{"formula": "intermetallic NbCuSn", "sg": "Pnma", "xc": "optPBE-vdW", "theoretical VBM–CBM gap [eV]": 0.00}